{"compound": "amorphous SiO2 with 4.1×10¹⁴ OH/cm²", "system": "reaction O-H* + Hf(NEtMe)4 → O-Hf(NEtMe)3* + HNEtMe (Hf(NEtMe)4 = tetrakis(ethylmethylamido)hafnium) at a full inhibitor layer of acetic acid (bound by AcOH + OH* → C2H3O2* + H2O; 3.4 per nm²), 1.45 nm² supercell", "method": "HSE06-D3(BJ)//r2SCAN+rVV10", "remark": "not checked against measurements; from a constrained structure, not a true saddle; one patch of a glass that a learned potential made; the slab has a lower form", "apparent barrier (transition state vs. separated reactants) [eV]": -0.29, "ETS − EIS, with the adsorbed state as initial state (IS) [eV]": 0.68}